Simulation summary

When C16H12F3NO4S in P-1 is calculated with r2SCAN+rVV10, the mean Bader basin volume (C) is 9.6 Å³, the mean Bader basin volume (H) is 6.4 Å³, the mean Bader basin volume (O) is 16.4 Å³, the mean Bader basin volume (N) is 11.5 Å³, the mean Bader basin volume (S) is 6.0 Å³ and the mean Bader basin volume (F) is 15.1 Å³.

We ran r2SCAN+rVV10 on Cs2ReBrCl5 in I4mm, #107 and found that its mean Bader basin volume (Cs) is 35.3 Å³, its mean Bader basin volume (Re) is 13.6 Å³, its mean Bader basin volume (Br) is 34.0 Å³ and its mean Bader basin volume (Cl) is 30.1 Å³.

We ran r2SCAN+rVV10 on C32H24N2O2 in P-1, #2 and found that its mean Bader basin volume (C) is 10.1 Å³, its mean Bader basin volume (H) is 6.4 Å³, its mean Bader basin volume (O) is 13.4 Å³ and its mean Bader basin volume (N) is 14.9 Å³.

We ran r2SCAN+rVV10 on rock-salt ScSb in Fm-3m and found that its mean Bader basin volume (Sc) is 12.2 Å³ and its mean Bader basin volume (Sb) is 38.1 Å³.

When Hf2NbB2 in P4/mbm is calculated with r2SCAN, the mean Bader basin volume (Hf) is 13.3 Å³, the mean Bader basin volume (Nb) is 17.0 Å³ and the mean Bader basin volume (B) is 12.9 Å³.

We ran r2SCAN+U on nickel manganite in P1, #1 and found that its mean Bader basin volume (Ni) is 9.4 Å³, its mean Bader basin volume (Mn) is 8.9 Å³ and its mean Bader basin volume (O) is 11.9 Å³.

We ran r2SCAN+rVV10 on K2NaIn3I6 in C2/m, #12 and found that its mean Bader basin volume (K) is 22.4 Å³, its mean Bader basin volume (Na) is 10.8 Å³, its mean Bader basin volume (In) is 33.1 Å³ and its mean Bader basin volume (I) is 55.3 Å³.

When Mg11In9Ga4 in Cmmm, #65 is calculated with r2SCAN, the mean Bader basin volume (Mg) is 7.7 Å³, the mean Bader basin volume (In) is 34.6 Å³ and the mean Bader basin volume (Ga) is 30.9 Å³.

When Zr6IrZn in R-3, #148 is calculated with r2SCAN, the mean Bader basin volume (Zr) is 18.4 Å³, the mean Bader basin volume (Ir) is 30.2 Å³ and the mean Bader basin volume (Zn) is 23.2 Å³.

When Ti3MoIr in Cmcm, #63 is calculated with r2SCAN, the mean Bader basin volume (Ti) is 11.0 Å³, the mean Bader basin volume (Mo) is 20.1 Å³ and the mean Bader basin volume (Ir) is 24.9 Å³.

When GdIrIn in P-62m, #189 is calculated with r2SCAN, the mean Bader basin volume (Gd) is 17.3 Å³, the mean Bader basin volume (Ir) is 27.2 Å³ and the mean Bader basin volume (In) is 20.1 Å³.

When CuAuO2 in P6_3/mmc, #194 is calculated with r2SCAN, the mean Bader basin volume (Cu) is 7.8 Å³, the mean Bader basin volume (Au) is 18.2 Å³ and the mean Bader basin volume (O) is 10.4 Å³.

When Nb5Ga13 in Cmmm, #65 is calculated with r2SCAN, the mean Bader basin volume (Nb) is 15.7 Å³ and the mean Bader basin volume (Ga) is 15.9 Å³.

When Co3CrN4 in I-42m, #121 is calculated with r2SCAN, the mean Bader basin volume (Co) is 9.4 Å³, the mean Bader basin volume (Cr) is 8.0 Å³ and the mean Bader basin volume (N) is 10.9 Å³.

When RbIBr in I4/mmm, #139 is calculated with r2SCAN+rVV10, the mean Bader basin volume (Rb) is 28.9 Å³, the mean Bader basin volume (I) is 51.1 Å³ and the mean Bader basin volume (Br) is 41.4 Å³.

When Sc4Rh2Pt3 in C2/m, #12 is calculated with r2SCAN, the mean Bader basin volume (Sc) is 10.0 Å³, the mean Bader basin volume (Rh) is 20.8 Å³ and the mean Bader basin volume (Pt) is 23.4 Å³.

We ran r2SCAN+U on ScCrV2O6 in P1 and found that its mean Bader basin volume (Sc) is 8.4 Å³, its mean Bader basin volume (Cr) is 7.9 Å³, its mean Bader basin volume (V) is 8.0 Å³ and its mean Bader basin volume (O) is 12.0 Å³.

We ran r2SCAN on La5Al2Sn2 in Cmce, #64 and found that its mean Bader basin volume (La) is 27.2 Å³, its mean Bader basin volume (Al) is 36.2 Å³ and its mean Bader basin volume (Sn) is 44.0 Å³.

When Ca2Ni9Ga in Cmmm, #65 is calculated with r2SCAN, the mean Bader basin volume (Ca) is 12.3 Å³, the mean Bader basin volume (Ni) is 13.8 Å³ and the mean Bader basin volume (Ga) is 14.9 Å³.

We ran r2SCAN on Sc2RhPt in P4/mmm and found that its mean Bader basin volume (Sc) is 10.1 Å³, its mean Bader basin volume (Rh) is 23.1 Å³ and its mean Bader basin volume (Pt) is 25.3 Å³.

When CaCo2Si4O12 in C2, #5 is calculated with r2SCAN+U, the mean Bader basin volume (Ca) is 11.2 Å³, the mean Bader basin volume (Co) is 7.7 Å³, the mean Bader basin volume (Si) is 2.8 Å³ and the mean Bader basin volume (O) is 14.4 Å³.

We ran r2SCAN+U on Fe2NbV3(PO4)6 in P1, #1 and found that its mean Bader basin volume (Fe) is 11.4 Å³, its mean Bader basin volume (Nb) is 8.9 Å³, its mean Bader basin volume (V) is 7.9 Å³, its mean Bader basin volume (P) is 2.8 Å³ and its mean Bader basin volume (O) is 15.3 Å³.

When PdZn15 in P-6m2, #187 is calculated with r2SCAN, the mean Bader basin volume (Pd) is 17.7 Å³ and the mean Bader basin volume (Zn) is 13.7 Å³.

When MnPdPtZn in I-4m2, #119 is calculated with r2SCAN, the mean Bader basin volume (Mn) is 10.3 Å³, the mean Bader basin volume (Pd) is 16.4 Å³, the mean Bader basin volume (Pt) is 19.7 Å³ and the mean Bader basin volume (Zn) is 11.0 Å³.